Simulation summary

rubidium indium titanium chloride RbIn2TiCl6 (space group No. 146)
functional: HSE12s
largest spin moment on one atom: 0.967 μB

TaRuCoAl intermetallic (space group No. 47)
functional: DFT (r2SCAN)
density of states within about 0.2 eV of the Fermi level: 0.362 states/eV per atom
mean Fermi velocity: 4.319 10⁵ m/s
spin polarisation near the Fermi level: 88.79 %
largest spin moment on one atom: 1.219 μB
orbital moment of the most magnetic element: 0.073 μB

calcium mercury oxide Ca3HgO (space group No. 221)
functional: DFT (LDA)
remark: without LO-TO splitting
top optical phonon: 303 cm⁻¹

SrRuTeO6 (space group P312)
functional: DFT (LDA)
largest spin moment on one atom: 1.408 μB